Computed values

With optB86b-vdW on r²SCAN geometries, we obtain for Re diffusion via vacancies in Ti2AlC (space group P6_3/mmc, hexagonal) (occupying the Al lattice site, associated with a missing Al atom) (remark: not checked against measurements; activation energies built on it missed their lab check) a migration barrier within the (001) plane of 0.72 eV and a highest saddle-point energy for solute jumps, relative to the most stable solute–vacancy pair of 0.72 eV.

With PBEsol ΔSCF on r²SCAN+rVV10 geometries, we obtain for a Si atom (in C5H14NSi; bonded to N and 3 C) of reacted SiMe3(NMe2) (split into C5H14NSi (on Ti) and H (on Ti)) on adsorbate-free Ti(0001) (adsorption density 0.84 nm⁻²) (remark: not checked against measurements; other products may be lower) a core-level Si 2p3/2 binding-energy shift (relative to Si bonded to N and 3 C in gaseous SiMe3(NMe2), after adding the adsorbate-free surface's work function) of -0.06 eV.

With r²SCAN ΔSCF on HSE06 geometries, we obtain for an added Al atom (bonded to 5 O at 1.80 to 2.05 Å; 3.1 Å into the amorphous In2O3 from the interface) at Al on In's site with added H (charge +1; 3.5 Å into the amorphous In2O3 from the interface) in a stack of a-HfO2/a-In2O3 stack (remark: atoms' shifts narrowly missed their lab check; one small model of the interface; includes a wider rearrangement of the stack) an Al 2p photoelectron binding energy Eb (from the a-In2O3 valence-band top, scale anchored to one experimental line) of 72.33 eV.

Calculations on a W-for-Zr substitution (WZr) in monoclinic zirconium oxide (space group P2_1/c, monoclinic) (charge -1, spin 3/2, about C1 symmetry, nucleus: Zr with 7 O at 2.05 to 2.27 Å, 3.18 Å from the atom with the most spin) with hybrid DFT (HSE06) (remark: hardly checked against measurements for such a metal; the isotropic part is numerically unsure by about 3 MHz; the isotropic part lacks core polarization) yield a zirconium-91 principal hyperfine coupling (smallest in magnitude) of -3.53 MHz, a zirconium-91 principal hyperfine coupling (intermediate in magnitude) of -3.74 MHz and a ⁹¹Zr principal hyperfine coupling constant of largest magnitude of -4.32 MHz.

With r²SCAN+rVV10, we obtain for a short-circuited Ir(001)/PbZr0.5Ti0.5O3(001)/Ir(001) capacitor with a tetragonal P4mm film (17 cation planes thick, ending in (Zr,Ti)O2, ordered alloy, fcc Ir strained to fit the film, abrupt single-domain model, planes counted from the interface that the polarization points away from) (remark: not checked against measurements) a Bader charge averaged over the cations in cation plane 1 of 2.36 e, a Bader charge averaged over the cations in cation plane 2 of 1.41 e, a Bader charge averaged over the cations in cation plane 3 of 2.46 e, a Bader charge averaged over the cations in cation plane 4 of 1.40 e, a Bader charge averaged over the cations in cation plane 5 of 2.46 e and a Bader charge averaged over the cations in cation plane 6 of 1.40 e.

Calculations on a bilayer of GaSe-type Ga2SeTe (Te-Ga-Ga-Se from the bottom) on GaSe-type Ga2SeTe (Se-Ga-Ga-Te from the bottom) in AbbA AbbA stacking (stacking listed bottom to top, anions in uppercase) with rev-vdW-DF2 (remark: not checked against measurements; sensitive to the choice of valence shells) yield a stacking energy relative to AbbA BccB of 78.88 meV per unit cell and an interlayer gap Δz between the interfacial atomic planes of 4.189 Å.

With RPBE, we obtain for P at the Σ27 (115) symmetric tilt grain boundary (tilt axis [1-10]) in fcc Cu (1 solute atom per 1.00 nm²) (remark: only its sign in r2SCAN was checked against measurements) a Rice-Wang change in work of separation per solute atom, solute at its most stable site on either fracture surface (negative if embrittling) of -0.83 eV.

Calculations on Au on Zn's site in zinc-blende ZnS (space group F-43m) (charge -1, atom: Zn with 4 S at 2.28 to 2.35 Å, 3.8 Å from the defect) with r²SCAN ΔSCF (remark: such values missed their lab check, which had only other elements) yield a Zn 2p core-level shift relative to the perfect crystal of -0.49 eV, a Zn 2p initial-state CLS vs. defect-free bulk of -0.46 eV and a final-state relaxation contribution to the Zn 2p BE shift from the perfect-lattice value of -0.03 eV.

With HISS, we obtain for C on O's site next to interstitial K in α-quartz SiO2 (space group P3221) (net spin 2 μB at charge +1 and 1 μB at charge 0, in a metastable form at charge 0) (remark: this method missed its lab check) an E(0/+) - E_VBM of 4.96 eV and an E_CBM - E(0/+) of 4.01 eV.

With RPBE on r²SCAN geometries, we obtain for Y diffusion via vacancies in titanium carbosilicide (Ti3SiC2) (space group P6_3/mmc, hexagonal) (occupying the Si lattice site, associated with a missing Si atom) (remark: not checked against measurements; activation energies built on it missed their lab check) a migration barrier within the (001) plane of 0.91 eV and a highest saddle-point energy for solute jumps, relative to the most stable solute–vacancy pair of 0.91 eV.

With DFT (PBEsol), we obtain for (Na, Ta) co-substituted perovskite SrTiO3 (2 Na on Sr sites and 2 Ta on Ti sites per 8 formula units) (single SQS, zero stress, Cm, pseudocubic a ≤ b ≤ c, monodomain, 0 K, clamped) (remark: the same calculation in r2SCAN+rVV10 missed its lab check; a very soft mode makes the permittivity uncertain along one axis; the cell is polar, so this may be a frozen ferroelectric's response; omits the quantum motion that keeps real SrTiO3 non-polar) a minimum eigenvalue of the total (electronic + ionic) dielectric tensor of 65.7, a second-largest principal static dielectric constant of 91.8 and a largest principal static dielectric constant of 161.

With DFT (r2SCAN), we obtain for a defect pair of H in an interstitial position and an O-for-S substitution (H_i–O_S) in 2H-molybdenum(IV) sulfide (space group P6_3/mmc, hexagonal) (2H polytype, at the measured lattice, charge 0, Cs symmetry, local vibrational mode: the highest of 4, mainly a stretch of O-H) a harmonic wavenumber of 3546 cm-1, a harmonic frequency with the defect's H replaced by D of 2582 cm-1 and a harmonic wavenumber after ¹⁶O → ¹⁸O isotopic substitution of the defect's oxygen of 3534 cm-1.

Calculations on a Rh-for-Ga substitution (RhGa) in alpha-gallium mononitride (charge -1, spin 3/2, about C3v symmetry, nucleus: Ga with 4 N at 1.90 to 1.96 Å, 3.2 Å from the atom with the most spin, mean of 3 alike) with hybrid DFT (HSE06) (remark: the isotropic part lacks core polarization) yield a ⁶⁹Ga principal hyperfine coupling constant (smallest in magnitude) of -0.18 MHz, a gallium-69 hyperfine parameter along the principal axis of second-strongest coupling of -0.69 MHz and a largest-magnitude principal value of the ⁶⁹Ga hyperfine tensor of -2.14 MHz.

Calculations on substitutional bismuth on the aluminum site in zincblende AlP with r²SCAN with HSE06 band edges (remark: such peaks were too low in GaN) yield a luminescence band maximum for radiative capture of a hole by the defect with charge 0 of 1.14 eV.

Calculations on layered hexagonal GaN alloyed with Gd (33.3% of the cation sublattice), flat layers imposed (εxx = εyy = 0% referred to the wurtzite phase's (0001) plane, one SQS realization, Ga32Gd16N48) with r²SCAN+rVV10 yield an effective number of nearest neighbors of Ga of 3.3, a mean bond length at Ga sites of 1.894 Å, an effective number of nearest neighbors of Gd of 4.1, a mean bond length at Gd sites of 2.239 Å, an effective number of nearest neighbors of N of 2.8 and a mean bond length at N sites of 1.935 Å.

With ωB97X-D3(BJ), we obtain for the transition state of the gas-phase oxidative addition Ru(cymene) + CH3OH → RuH(cymene)(CH3O) (singlet path; cymene: p-cymene) an imaginary frequency magnitude of 1115 cm-1, a Ru–C distance for the extra bond between the two reactants of 2.31 Å, a Mayer bond order of the extra ruthenium–carbon bond connecting the two reactant fragments of 0.27, a Ru–H distance for the extra bond between the two reactants of 1.87 Å, a Mayer bond order of the extra ruthenium–hydrogen bond connecting the two reactant fragments of 0.25 and a sum of Hirshfeld charges on the atoms of the first reactant of 0.09 e.

Calculations on an In atom (neighbours O at 2.06, 2.07, 2.16 and 2.21 Å; H at 1.84 Å; nearest metal In at 3.24 Å; 1.84 Å from the defect) at an O vacancy holding two H (charge 0; as one H on metal and a hydroxyl; the missing O was bonded to 3 In; nearest metals In at 2.0 Å, In at 2.2 Å, In at 2.3 Å, Zn at 3.0 Å and In at 3.2 Å) in InGaZnO4 with an amorphous structure with HSE06 ΔSCF on r²SCAN geometries (remark: not checked against measurements; a learned potential made the glass; includes a lasting rearrangement of the glass) yield a ΔBE(In 3d) relative to the In mean in the defect-free film of -0.02 eV.

Calculations on B3-type AlN with cation-site occupancies of 8.33% Zn and 8.33% Ge (zero external stress, random alloy modelled by one Al40Zn4Ge4N48 SQS) with r²SCAN+rVV10 yield an effective number of nearest neighbors of N of 3.9 and a mean bond length at N sites of 1.894 Å.

With RPBE on r²SCAN+rVV10 geometries, we obtain for single Mg atom on freestanding 1H-phase MoTe2 monolayer with two Te vacancies on opposite faces at nearest sites (remark: not checked against measurements; may not be converged; assumes that the spin changes freely; leaving the opening costs more; at its deepest site the atom has taken the place of one Mo, which it pushed off) a permeation barrier across the sheet, referenced to the lowest-energy site of 0.62 eV.

With hybrid DFT (HSE06), we obtain for In_P near the pseudomorphic In0.5Ga0.5As/InP(001) heterointerface (5.2 Å from interface 1 on the InP side, site with 4 In neighbors) (remark: one site in one model; one charge is only metastable; this method missed its lab check) an ε(-1/-2) − E_VBM, In0.5Ga0.5As of 0.88 eV, an E_CBM(In0.5Ga0.5As) − ε(-1/-2) of -0.36 eV, an ε(-1/-2) − E_VBM, InP of 1.34 eV and an E_CBM(InP) − ε(-1/-2) of -0.02 eV.

With DD-PBE0 on HSE06 geometries, we obtain for a defect pair of a Sr-for-Hf substitution and a S-for-O substitution (SrHf–SO) in m-hafnium dioxide (charge +1, spin 1/2, on the O site with 3 Hf at a mean 2.08 Å, about C1 symmetry, nucleus: Hf with 7 O at 2.09 to 2.25 Å and 1 S at 2.57 Å, 2.57 Å from the atom with the most spin) (remark: this charge is never the stable one; the isotropic part lacks core polarization) an isotropic hyperfine coupling constant of ¹⁷⁷Hf of -6.22 MHz and a ¹⁷⁷Hf anisotropic hyperfine parameter b (A∥ = a + 2b) of 0.41 MHz.

Calculations on an O atom (neighbours Zn at 1.96 Å (which has 4 O), Zn at 1.97 Å (4 O), Zn at 2.09 Å (5 O), In at 2.10 Å (5 O)) in amorphous In-Zn-O with In:Zn = 1:5 (pristine, quenched model 4) with DFT (r2SCAN) (remark: not checked against measurements; a learned potential made the glass) yield an O 1s XPS binding energy shift (initial-state approximation) referenced to the mean of all O sites in the defect-free film of -0.41 eV.

With HSE06-D3(BJ)//r²SCAN+rVV10, we obtain for the ligand transfer F* + AlCl(CH3)2 → CH3* + AlFCl(CH3), which hands CH3 to a top In atom (originally bonded to 6 F; already with 2 CH3 in place of as many F) on InF3(01-12) (1.17 nm² surface cell) (remark: not checked against measurements) a binding energy of the reactant on the surface before reaction (negative if bound) of -2.60 eV.

Calculations on an O atom (bonded to 3 In and 1 Zn; 3.01 Å from the defect) at an O vacancy (charge 0; the missing O was bonded to 2 In and 1 Zn; nearest metals In at 2.0 Å, In at 2.1 Å, Zn at 2.6 Å, Zn at 2.8 Å and Zn at 3.4 Å) in amorphous In-Zn-O with In:Zn = 1:3 with DFT (r2SCAN) (remark: not checked against measurements; a learned potential made the glass; it may ionize in a larger cell; with the core hole its sign may differ) yield an O 1s XPS binding energy shift (initial-state approximation) referenced to the mean of all O sites in the defect-free film of -0.43 eV and an initial-state ΔBE(O 1s) vs. the same atom without the defect of -0.06 eV.